First-principles data

Crystal; Space group; Case; Method; Remark; Result
Fe2CoPtB2(110); Fmm2, #42; 5.5 Å thick film; PET-OMat-S (machine-learned potential); -; specific surface energy 2.09 J/m^2
NiPtTe10; C2/m; -; HSE06 hybrid DFT; -; DOS within ~0.4 eV of E_F 0.297 states/eV per atom
In7GaAs8; P2, #3; -; DFT (PBEsol); -; "cell parameter a 8.515 Å; b-axis length 6.054 Å; length of lattice vector c 9.529 Å"
Ga3Bi(0001); P63/mmc, #194; 4.6 Å thick film; DFT (PBEsol); -; "avg. NN distance r_NN 2.927 Å; film thickness (nucleus to nucleus) 3.168 Å; shortest nearest-neighbor distance 2.880 Å"
Ge3Si; I-42d; neutral Si vacancy, 64-atom cell; HSE06 hybrid DFT; -; calculated largest energy gap near the Fermi level 0.440 eV
Cu2CdSiS4; Pmn21; Au substituting for Si, 1 in 4; r2SCAN meta-GGA; -; "cell parameter a 7.595 Å; b-axis length 6.490 Å; length of lattice vector c 6.324 Å; mean distance between the dopant and its 4 nearest neighbours 2.410 Å; atomic volume change ΔΩ/Ω_0 1.941 %"
GdYNb2O8; I-4m2, #119; -; SevenNet-0 (machine-learned potential); -; volume per atom 15.4 Å³/atom
monoclinic ScOF; P21/c; (010) surface, 10.2 Å film; DFT-LDA; -; calculated direct gap E_g,dir 2.840 eV
Ca2Pd2Cu; C2/m; Ni substituting for Pd, 1 in 12; r2SCAN+rVV10; -; DOS within ~0.4 eV of E_F 0.353 states/eV per atom
Mg4Au3Ga(110); P4/mmm, #123; 6.9 Å thick film; r2SCAN meta-GGA; doubtful; DOS within ~0.2 eV of E_F 0.336 states/eV per atom
Tl5BiSe4(110); C2/m, #12; 8.3 Å thick film; LAK; doubtful: it includes the strain energy of another functional's geometry; specific surface energy 0.22 J/m^2
SrLaCo; Cmcm, #63; -; DFT (PBEsol); -; calculated band gap 0.00 eV
SrTiSb2; R-3m, #166; -; PET-OMAD-S (machine-learned potential); -; "elastic constant C44 45.74 GPa; Poisson's ratio (Voigt–Reuss–Hill average) 0.276; longitudinal sound velocity v_l (polycrystalline) 4.027 km s⁻¹; polycrystalline shear wave velocity 2.241 km s⁻¹; Debye temperature from elastic constants 246.9 K"
Zr3Cu4Ge2; P31m, #157; lithium on the copper site (LiCu) (9-fold site), on 1 of 12 sublattice sites; r2SCAN meta-GGA; -; "cell parameter a 6.405 Å; length of lattice vector c 4.013 Å; mean distance between the dopant and its 9 nearest neighbours 2.566 Å; atomic volume change ΔΩ/Ω_0 0.080 %"
InGa2As3; Pmm2, #25; neutral gallium antisite on the indium site (GaIn), cell size N_atoms = 24; r2SCAN meta-GGA; -; "mean radial displacement of the defect's first coordination shell (positive outward) -0.131 Å; maximum host-atom displacement 0.136 Å"
SrCrMn2F8(100); Cmmm, #65; 7.0 Å thick film; HSEsol; not the ground state; calculated band gap 2.38 eV
double perovskite Ba2YSbO6; Fm-3m, #225; indium on the yttrium site (InY), on 1 of 4 sublattice sites; r2SCAN meta-GGA; -; ΔE_sub 5.55 eV
Sn6SiO8; I-4m2, #119; titanium on the tin site (TiSn), on 1 of 12 sublattice sites; r2SCAN meta-GGA; doubtful: the moment doesn't fit the electron count, so bands are partly filled on this k-mesh; "total spin magnetic moment of the cell 1.333 Bohr magnetons; largest single-site spin moment (m_max) 0.566 Bohr magnetons"
SiGe(010); P21/m, #11; H-terminated 7.8 Å slab; DFT-LDA; -; ionization potential 4.68 eV
A15 V3Ge; Pm-3n, #223; niobium on the germanium site (Nb_Ge), on 1 of 8 sublattice sites; DFT (PBEsol); -; DOS within ~0.4 eV of E_F 1.139 states/eV per atom
Sr3Cu2Ge3; Cmcm, #63; -; DFT (PBEsol); -; calculated band gap 0.00 eV
Au3Ag4; C2/m, #12; -; HISS; -; calculated band gap 0.00 eV
VMo2; C2/m, #12; -; r2SCAN meta-GGA; -; DOS within ~0.2 eV of E_F 0.528 states/eV per atom
FeCoNi; -; (001)-cut slab, slab thickness of about 11 Å, surface indexed in the ordered cell; HSE06 hybrid DFT; -; "DOS within ~0.2 eV of E_F 0.230 states/eV per atom; spin polarisation of the electronic states near the Fermi level -20.27 %; largest single-site spin moment (m_max) 3.432 Bohr magnetons"
TaW3Se5Te3; P3m1, #156; chlorine on the selenium site (ClSe) (site 1 of 5), on 1 of 15 sublattice sites; rMS-RPBEl; doubtful: it includes the strain energy of another functional's geometry; ΔE_sub 1.31 eV
MgPt2Ni(100); I4/mmm, #139; 5.9 Å thick film; r2SCAN meta-GGA; -; "avg. NN distance r_NN 2.611 Å; film thickness (nucleus to nucleus) 4.319 Å; shortest nearest-neighbor distance 2.540 Å"
Au4InSnSb2(100); I4/mmm, #139; 8.5 Å thick film; HSE06 hybrid DFT; doubtful; DOS within ~0.2 eV of E_F 0.358 states/eV per atom
Ta3V2C5(100); C2/m, #12; 13.3 Å thick film; HSE06 hybrid DFT; -; calculated band gap 0.00 eV
Co3AlSi5; P-1; -; r2SCAN meta-GGA; -; "cell parameter a 5.357 Å; b-axis length 6.575 Å; length of lattice vector c 7.593 Å"
Hf2MoPtSi2(010); Pmn21, #31; 13.4 Å thick film; DFT (PBEsol); -; electron work function 4.75 eV
HfPdNiAl(11-20); P-6m2, #187; 4.1 Å thick film; HISS; -; DOS within ~0.2 eV of E_F 0.563 states/eV per atom
TiNi2Ga; P4/mmm; (110) surface, 6.4 Å film; optPBE-vdW; doubtful: it includes the strain energy of another functional's geometry; specific surface energy 1.32 J/m^2